Calculated properties

compound	symmetry	case	theory	remark	result
hexagonal lanthana	P-3m1	Ge dopant on a La site complexed with an O-site vacancy (Ge_La–V_O), q = +1, 4-fold coordinated O site, host O–La bond lengths 2.37–2.45 Å	r²SCAN	such values missed their lab check, which had only other elements	initial-state La 3d core-level binding energy shift relative to the pristine crystal for an atom 5.4 Å from the defect center 0.23 eV; initial-state La 3d core-level binding energy shift relative to the pristine crystal for an atom 5.5 Å from the defect center -0.23 eV
rhombohedral LAO	R-3c	Ti dopant on an Al site (Ti_Al), defect charge of +1	r²SCAN	such values missed their lab check, which had only other elements	initial-state La 3d core-level binding-energy shift relative to the perfect crystal, averaged over 8 atoms 3.3 Å from the defect center 0.15 eV; initial-state Al 2p core-level binding-energy shift relative to the perfect crystal, averaged over 2 atoms 3.8 Å from the defect center 0.11 eV